{"compound": "one extra Ru atom in porous carbon-doped silicon oxide (SiCOH) with two methyl groups for each three Si", "system": "q = +1 e, averaged over the simulation cells", "method": "HSE06 on r2SCAN geometries", "remark": "not checked against measurements; the glass is a bond-switching model", "barrier to migrate 10 Å from its lowest site [eV]": 0.70}
{"compound": "Sb interstitial in amorphous SiBCN with an H content of 8%", "system": "q = 0 e, averaged over the simulation cells", "method": "HSE06 on r2SCAN geometries", "remark": "not checked against measurements; the glass is a bond-switching model; charge or spin leaves the guest in some cells; the guest binds to a flaw of the glass in some cells; may be too low, as a lower state was found", "barrier to migrate 10 Å from its lowest site [eV]": 2.52}
{"compound": "amorphous Ga2O3 with one added In atom", "system": "q = +3 e, averaged over the simulation cells", "method": "HSE06 on r2SCAN geometries", "remark": "not checked against measurements; a learned potential made the glass", "barrier to migrate 10 Å from its lowest site [eV]": 2.92}
{"compound": "amorphous La2O3 with one added Ge atom", "system": "q = +2 e, averaged over the simulation cells", "method": "DFT (r2SCAN)", "remark": "not checked against measurements; a learned potential made the glass; a saddle is unconfirmed; a lower path may be missing; the glass settles at the lowest site, which raises the barrier", "barrier to migrate 10 Å from its lowest site [eV]": 6.11}
{"compound": "an extra Ir atom in amorphous La2Si2O7", "system": "charge +1, mean over cells", "method": "r2SCAN+rVV10 on r2SCAN geometries", "remark": "not checked against measurements; a learned potential made the glass; a lower path may be missing", "barrier to migrate 10 Å from its lowest site [eV]": 2.84}
{"compound": "amorphous ZnSnO3 with one added K atom", "system": "q = +1 e, averaged over the simulation cells", "method": "HSE06 on r2SCAN geometries", "remark": "not checked against measurements; a learned potential made the glass", "barrier to migrate 10 Å from its lowest site [eV]": 2.65}
{"compound": "an extra Ag atom in organosilicate glass (SiCOH) with one methyl group to each Si", "system": "charge +1, mean over cells", "method": "PBEsol on r2SCAN geometries", "remark": "not checked against measurements; the glass is a bond-switching model; a lower path may be missing", "barrier to migrate 10 Å from its lowest site [eV]": 0.66}
{"compound": "an extra Ru atom in amorphous Y2O3", "system": "charge 0, mean over cells", "method": "PBEsol on r2SCAN geometries", "remark": "not checked against measurements; a learned potential made the glass; an electronic state is unsure; a lower path may be missing", "barrier to migrate 10 Å from its lowest site [eV]": 2.66}
{"compound": "amorphous Al3O3N with one added W atom", "system": "q = +3 e, averaged over the simulation cells", "method": "HSE06 on r2SCAN geometries", "remark": "not checked against measurements; a learned potential made the glass; an electronic state is unsure", "barrier to migrate 10 Å from its lowest site [eV]": 5.02}
{"compound": "an extra Mn atom in amorphous Si2N2O", "system": "charge 0, mean over cells", "method": "HSE06 on r2SCAN geometries", "remark": "not checked against measurements; a learned potential made the glass; charge or spin leaves the guest in some cells; an electronic state is unsure; the guest binds to a flaw of the glass in some cells; the glass settles at the lowest site, which raises the barrier", "barrier to migrate 10 Å from its lowest site [eV]": 3.03}
{"compound": "Mo dissolved interstitially in a-SiCN:H with 21% H", "system": "q = +1 e, averaged over the simulation cells", "method": "PBEsol on r2SCAN geometries", "remark": "not checked against measurements; the glass is a bond-switching model; an electronic state is unsure; the guest binds to a flaw of the glass in some cells; charge or spin leaves the guest in some cells", "barrier to migrate 10 Å from its lowest site [eV]": 4.82}
{"compound": "amorphous InGaZnO4 with one added Ni atom", "system": "q = +2 e, averaged over the simulation cells", "method": "HSE06 on r2SCAN geometries", "remark": "not checked against measurements; a learned potential made the glass", "barrier to migrate 10 Å from its lowest site [eV]": 2.21}
{"compound": "an extra Ir atom in amorphous SrTiO3", "system": "charge 0, mean over cells", "method": "r2SCAN+rVV10 on r2SCAN geometries", "remark": "not checked against measurements; a learned potential made the glass", "barrier to migrate 10 Å from its lowest site [eV]": 1.87}
{"compound": "amorphous Si4O5N2 with one added W atom", "system": "q = 0 e, averaged over the simulation cells", "method": "DD-PBE0 on r2SCAN geometries", "remark": "not checked against measurements; a learned potential made the glass; an electronic state is unsure", "barrier to migrate 10 Å from its lowest site [eV]": 4.37}
{"compound": "an extra La atom in amorphous SiOₓ with x = 1.75", "system": "charge +1, mean over cells", "method": "DD-PBE0 on r2SCAN geometries", "remark": "not checked against measurements; the glass is a bond-switching model; a lower path may be missing", "barrier to migrate 10 Å from its lowest site [eV]": 3.09}
{"compound": "extra Fe atom in OSG (SiCOH) with a methyl group on every Si", "system": "q = +1 e, averaged over the simulation cells", "method": "DFT (r2SCAN)", "remark": "not checked against measurements; the glass is a bond-switching model", "barrier to migrate 10 Å from its lowest site [eV]": 0.97}